Computed values

WC gives a hexagonal close-packed Ni(0001) slab (t_film = 8.0 Å) (remark: doubtful: it includes the strain energy of another functional's geometry) a surface energy of 2.2 J/m2. Experimentally, Ni (Fm-3m) has a mean surface energy of 1.9 J/m² (solid-vapour, near melting point).

GGA-PBEsol predicts that a RuRh(11-20) slab [R-3m, No. 166] (t_film = 6.7 Å) has a surface energy of 3.1 J/m2.

GGA-PBE predicts that a Hf2ZrC3(001) slab [Immm, No. 71] (t_film = 14.9 Å) has a surface energy of 3.6 J/m2.

GGA-PBEsol predicts that an In2PBi(11-20) slab [R3m, No. 160] (t_film = 8.8 Å) has a surface energy of 0.3 J/m2.

EAM (force field) predicts that a FeCo2Pt3(010) slab [C2/m, No. 12] (t_film = 3.8 Å) has a surface energy of 2.7 J/m2.

PET-OMat-S+D3(BJ) (machine-learned potential) predicts that a Ga2Al3P2As3(100) slab [Imm2, No. 44] (t_film = 7.9 Å) has a surface energy of 1.0 J/m2.

GGA-PBEsol gives a ScCu2N2I(11-20) slab [P-6m2, No. 187] (t_film = 9.7 Å) a surface energy of 0.5 J/m2.

GGA-PBE predicts that the (001) surface of IrPtSi2 [P21/m] (12.2 Å film) has a surface energy of 1.8 J/m2.

revPBE+D3(BJ) gives a KAg2AsO4(100) slab [I-42m, No. 121] (t_film = 5.9 Å) (remark: doubtful: it includes the strain energy of another functional's geometry) a surface energy of 0.6 J/m2.

GGA-PBEsol predicts that a KFe2As2(101) slab [I4/mmm, No. 139] (t_film = 3.6 Å) (remark: doubtful: it includes the strain energy of another functional's geometry) has a surface energy of 1.0 J/m2.

GGA-PBEsol predicts that a Hf2CH(10-10) slab [R-3m, No. 166] (t_film = 4.7 Å) has a surface energy of 2.4 J/m2.

PW91 predicts that the (10-10) surface of In5AlN6 [P31m] (10.4 Å film) (remark: doubtful: it includes the strain energy of another functional's geometry) has a surface energy of 1.4 J/m2.

GGA-PBE predicts that a WTaSi4(100) slab [Cmmm, No. 65] (t_film = 9.2 Å) has a surface energy of 2.2 J/m2.

revPBE+D3(BJ) gives the (001) facet of cassiterite (SnO2) (t_film = 9.7 Å) a surface energy of 2.1 J/m2.

MACE-MPA-0 (machine-learned potential) gives a FeCo5(11-20) slab [P-6m2, No. 187] (t_film = 7.4 Å) a surface energy of 2.5 J/m2.

WC gives an orthorhombic NiGe(001) slab [Pnma, No. 62] (t_film = 8.5 Å) a surface energy of 1.8 J/m2.

SCAN gives a ScAlSb2(11-20) slab [R3m, No. 160] (t_film = 8.9 Å) (remark: doubtful: it includes the strain energy of another functional's geometry) a surface energy of 0.5 J/m2.

vdW-DF-C09 predicts that an Al2NP(11-20) slab [P3m1, No. 156] (t_film = 5.2 Å) (remark: doubtful: it includes the strain energy of another functional's geometry) has a surface energy of 1.1 J/m2.

PET-MAD-S 1.6 (machine-learned potential) gives an ordered HgSe0.4Te0.6(11-20) slab [R3m, No. 160] (t_film = 6.9 Å) a surface energy of 0.2 J/m2.

r²SCAN predicts that an InP(110) slab (t_film = 12.6 Å) (remark: doubtful: it includes the strain energy of another functional's geometry) has a surface energy of 0.7 J/m2. In experiments on the (110) surface of InP (F-43m), the surface energy is 0.86 J/m² ((110) face, fracture surface energy).

GGA-PBEsol predicts that an ordered Mg0.25Zn0.75O(11-20) slab [P3m1, No. 156] (t_film = 6.5 Å) has a surface energy of 1.1 J/m2.

GGA-PBEsol predicts that the (11-20) surface of CoMnN2 [R3m] (8.9 Å film) (remark: doubtful) has a surface energy of 1.5 J/m2.

GGA-PBEsol predicts that the (11-20) surface of BaSrHgAs2 [P3m1] (9.2 Å film) has a surface energy of 0.4 J/m2.

CHGNet 0.3.0+D3(BJ) (machine-learned potential) gives the (110) surface of zinc-blende GaP [F-43m] (5.8 Å film) a surface energy of 0.7 J/m2. When the (110) surface of GaP (F-43m) is measured, the surface energy is 1.9 J/m² (zinc-blende, (110) face).